Simulation summary

CH3CH2OH* decomposition to CH2CH2OH* + H* over Ru(0001) in the presence of coadsorbed ethylcyclopentadienyl (EtCp) at 1.9 nm⁻², 1.59 nm² surface supercell by optB88-vdW//rev-vdW-DF2 (remark: the same calculation in rev-vdW-DF2 missed its lab check on clean surfaces' barriers; any barrier to entering the layer is left out) => energy of the transition state relative to the gas-phase reactant 0.25 eV